crystal	symmetry	case	theory	remark	result	experiment
orthorhombic Mg₂NiP₂	Cmcm, #63	-	r2SCAN+rVV10	-	density 3.41 g/cm³; energy above competing phases 154 meV/atom; cohesive energy 3.69 eV/atom; states at Fermi level 0.19 per eV per atom	-
orthorhombic Zr₃N	Pnma, #62	temperature: 1200	PET-MAD corrected by r2SCAN, by classical dynamics at 300 K	-	linear thermal expansion at 300 K in dynamics under a potential corrected by DFT 6.8 10⁻⁶/K	-
TiFeAl	Pnma	-	r²SCAN	-	formation energy -0.22 eV per atom	-
orthorhombic BaCdSnTe₄	Ama2, #40	-	G0W0 with spin-orbit coupling	-	computed band gap 1.54 eV	-
Zn3MoO5	P1	-	r²SCAN	-	volume 11.5 Å³ per atom	-
cubic K₂Ge₂Te₃	P2₁3, #198	-	HSE	-	computed least direct gap 2.25 eV; computed band gap with spin-orbit coupling 2.11 eV	-
rhombohedral Rh₄Cu	R3̄m, #166	-	r²SCAN	-	density 11.80 g/cm³; energy above competing phases 26 meV/atom; cohesive energy 5.11 eV/atom; states at Fermi level 1.04 per eV per atom	-
orthorhombic Li₂Fe₂Ru₂O₉(112)	Pbcn, #60	-	r²SCAN	perhaps lowered by a distortion	surface energy 1.15 J/m²	-
orthorhombic ScNi₂Al	Pnma, #62	-	r²SCAN	-	density 5.43 g/cm³; energy above competing phases 118 meV/atom; cohesive energy 4.72 eV/atom; states at Fermi level 0.71 per eV per atom	-
rhombohedral NaOsO₃	R3̄, #148	-	r²SCAN	-	net magnetic moment 0.00 μB per atom	-
tetragonal Ca₄MgPtSi₂	I4/mcm, #140	-	r²SCAN	-	net magnetic moment 0.00 μB per atom	-
triclinic Sc₅Ge₂	P1̄, #2	-	r²SCAN	-	largest atomic moment 0.32 μB; magnetisation 0.00 T; size of the spin polarisation at Fermi level 0.00 %; lead of parallel spins over the best other order -7 meV per magnetic atom	-
Cs2AgI	Fm-3m	-	r²SCAN	-	net magnetic moment 0.00 μB per atom	-
tetragonal Ag₂MgSnTe₄	I4̄2m, #121	-	r2SCAN+rVV10	-	formation energy -0.34 eV per atom	-
NbMn6Al6Si8	I4mm	-	r²SCAN	-	bulk modulus 180 GPa	-
orthorhombic ZrTiCr₂Ge₂	Pmc2₁, #26	-	r²SCAN	-	formation energy -0.50 eV per atom	-
GaC3N5	P1	-	r2SCAN+rVV10	-	formation energy -0.03 eV per atom	-
orthorhombic trivanadium pentoxide (V₃O₅)	Cmcm, #63	-	r2SCAN+U	-	density 4.32 g/cm³; energy above competing phases 12 meV/atom; states at Fermi level 0.27 per eV per atom	V3O5 (P2/c): density 4.73 g/cm³
Sn3O2	R-3m	-	r2SCAN+rVV10	-	net magnetic moment 0.00 μB per atom	-
BaCoGaN2	P-1	-	r²SCAN	-	formation energy -0.32 eV per atom	-
Y2Co2Pd	I4/mmm	-	r²SCAN	-	bulk modulus 94 GPa	-
NaCoH4	P4/mmm	-	r²SCAN	-	bulk modulus 57 GPa	-
rhombohedral Nd₆TcO₁₂	R3̄, #148	-	a test of r2SCAN's magnetic order (no splitting calculated)	not an altermagnet	mean altermagnetic splitting in HSE06 0.000 eV	-
orthorhombic MnFe₂Pd(010)	Immm, #71	-	r²SCAN	-	surface energy 1.91 J/m²	-
Ca3AsP	R3c	-	the RPA on formation and cohesion (on r2SCAN's orbitals)	from grey As	formation energy by the RPA -1.22 eV per atom	-
monoclinic Ba₂CaMnSe₄	P2/m, #10	-	r²SCAN	-	computed least direct gap 2.00 eV	-
monoclinic chromium monosulfide	-	-	HSE	-	largest atomic moment 3.41 μB; magnetisation 0.00 T	ordered moment 3.4 μB (for Cr, 77 K)
W2MnCoB2	Pmc21	-	r²SCAN	-	formation energy -0.33 eV per atom	-
hexagonal Y₂Cu₅Bi	P6̄m2, #187	-	r²SCAN	-	density 7.19 g/cm³; energy above competing phases 208 meV/atom; cohesive energy 3.97 eV/atom; states at Fermi level 0.36 per eV per atom	-
hexagonal Sc₃Ge₂	P6₃mc, #186	-	r²SCAN	-	density 4.64 g/cm³; energy above competing phases 35 meV/atom; cohesive energy 4.86 eV/atom; states at Fermi level 0.58 per eV per atom	-
orthorhombic GaZr₃N₅	Pbam, #55	-	r²SCAN	-	density 5.84 g/cm³; energy above competing phases 83 meV/atom; cohesive energy 6.34 eV/atom	-
W2Ni3Si	P63/mmc	-	r²SCAN	-	density 13.17 g/cm³; cohesive energy 6.06 eV/atom; states at Fermi level 0.66 per eV per atom	-